At the r2SCAN+D3(BJ) level, Cu3AlIn2Se6 (C2, monoclinic) shows a hole mass (harmonic mean over directions) of 0.411 m_e, a shear modulus (Hill average) of 17.01 GPa, a Young's modulus (Hill average) of 42.95 GPa, a highest zone-centre vibration of the computed cell of 365.6 cm⁻¹, an energy of mixing from CuAlSe2 and CuInSe2 in the P-4m2 structure of -7.897 meV/atom and a Poisson's ratio (Hill average) of 0.262. According to PBEsol, the point defect Au_Ni (site 3 of 4) in CoPdNi (P3m1, trigonal) (doped with 25% gold) has a lattice constant a of 2.636 Å, a lattice constant c of 25.15 Å, a mean distance from the doped site to its 12 nearest neighbours of 2.723 Å and a change in volume per atom of 4.930 %. According to vdW-DF-C09, the point defect Re_W in zinc tungstate (P2/c, monoclinic) (1 of 4 replaced) has a net spin moment of the cell of 1 μB and a largest spin moment on one atom of 0.548 μB. According to r2SCAN, the (101) surface of Sc3Ir2Ni (P4/mmm, tetragonal) (12.0-Å-thick slab) has a work function of 3.25 eV. According to r2SCAN, the (100) surface of Ga3N2P (Imm2, orthorhombic) (5.1-Å-thick slab) has an electron affinity of 4.12 eV. At the HISS+SOC level, the (10-10) surface of ThNiAl (P-62m) (18.0 Å film) shows a density of states within about 0.2 eV of the Fermi level of 0.398 states/eV per atom. According to PBEsol, the (010) surface of TiAl2 (Pmmn, orthorhombic) (5.6-Å-thick slab) has a surface energy of 1.68 J/m2. At the HSE06 level, the point defect V_Hf⁰ in HfOsAs (P31m, trigonal) (periodic cell with 27 atoms) shows a density of states within about 0.4 eV of the Fermi level of 0.259 states/eV per atom. At the r2SCAN level, the point defect N_i⁰ in Sr3Ta4O12 (Im-3, cubic) (periodic cell with 38 atoms) shows a density of states within about 0.4 eV of the Fermi level of 0.089 states/eV per atom. According to PBEsol, TiPtAu (I4mm, tetragonal) has an energy of formation of -0.74 eV/atom. According to SevenNet-l3i5 (machine-learned potential), Ti5Pt5Ge2Si3 (Imm2, orthorhombic) has a shear modulus (Hill average) of 41.05 GPa, a Young's modulus (Hill average) of 113.0 GPa and a Poisson's ratio (Hill average) of 0.377. According to PBEsol, Nb3Mo9S6AsSe17 (P31m, trigonal) has a density of states within about 0.4 eV of the Fermi level of 0.344 states/eV per atom. According to BEEF-vdW, the point defect Zr_Pd⁰ (site 1 of 5) in ScZr3Pd12 (P4/mmm, tetragonal) (relative to the pure elements, supercell of 32 atoms) (remark: doubtful: it includes the strain energy of another functional's geometry) has a defect formation energy of 2.69 eV. At the EAM (force field) level, Co4NiCu2 (R3m, rhombohedral) shows a bulk modulus of 156 GPa. According to PBEsol, a vanadium-on-W substitution (next to 2 Se and 4 Te) in a sheet of ordered WSe0.5Te1.5 (1 of 12 replaced) (remark: doubtful) has a substitution energy of -0.42 eV. According to LDA, the (10-10) surface of Hf3Cu4Si2 (P-62m, hexagonal) (21.6-Å-thick slab) (remark: doubtful: it includes the strain energy of another functional's geometry) has a surface energy of 2.58 J/m2. At the HSE06 level, the (10-11) surface of lithium hexafluorozirconate (P-31m, trigonal) (6.3-Å-thick slab) shows a calculated smallest direct gap of 9.058 eV. At the PBEsol level, the (100) surface of DyMn2Ge2 (I4/mmm, tetragonal) (7.8-Å-thick slab) shows a mean distance to the nearest neighbour of 2.492 Å, a distance between the film's outermost nuclei of 6.133 Å and a shortest distance between two atoms of 2.342 Å. At the MACE-MPA-0 (machine-learned potential) level, HgZn2S2Se (R3m, rhombohedral) shows an energy of formation of -0.53 eV/atom. According to BEEF-vdW, PdNiSn2 (P-3m1) (remark: doubtful: it includes the strain energy of another functional's geometry) has an energy of formation of -0.31 eV/atom. At the PBEsol level, the (11-20) surface of Hf4GaGeC2 (P-6m2) (6.5 Å film) shows a surface energy of 2.43 J/m2. At the r2SCAN level, the point defect Ba_La in LaAu5 (P6/mmm, hexagonal) (1 of 6 replaced) shows a density of states within about 0.4 eV of the Fermi level of 0.489 states/eV per atom. According to PBEsol, the (110) surface of MnFe2Ga (Fm-3m) (4.0 Å film) (remark: not the ground state) has a mean distance to the nearest neighbour of 2.292 Å, a distance between the film's outermost nuclei of 2.718 Å and a shortest distance between two atoms of 2.209 Å. At the PBEsol level, the (100) surface of RuFeSi (Cmcm) (7.6 Å film) shows a surface energy of 2.67 J/m2. According to r2SCAN, the point defect As_Ge (4-fold site) in Ca2CuZn4Ge3 (C222, orthorhombic) (1 of 9 replaced) has a substitution energy of -0.23 eV. According to r2SCAN+SOC, a neutral Sb vacancy (site 3 of 3) in In4AsSb3 (Pm) (32-atom cell, from the pure elements) (remark: doubtful: it includes the strain energy of another functional's geometry) has a defect formation energy of 2.27 eV. At the LDA level, the (100) surface of alpha-NbPt3 (6.8-Å-thick slab) shows a density of states within about 0.2 eV of the Fermi level of 0.497 states/eV per atom. According to PBEsol, Bi substituting for Se (site 1 of 6) in MgCd2Se3 (P1) (1 in 12) (remark: doubtful: the moment doesn't fit the electron count, so bands are partly filled on this k-mesh) has a net spin moment of the cell of 0.777 μB and a largest spin moment on one atom of 0.230 μB. At the PBEsol level, the (110) surface of Hf3TaFe4 (P4/mmm, tetragonal) (6.5-Å-thick slab) shows a density of states within about 0.2 eV of the Fermi level of 1.109 states/eV per atom and a largest spin moment on one atom of 0.872 μB. According to PET-OMat-S (machine-learned potential), Ca4Pt2Pd (R-3m) has an energy of formation of -0.79 eV/atom. At the LDA level, the point defect Ir_Ge in α-quartz germanium dioxide (1 of 9 replaced) shows a calculated gap between filled and empty levels of 0.444 eV. At the r2SCAN0 level, Li4BaBi2 (C2/m) shows a calculated band gap of 1.71 eV.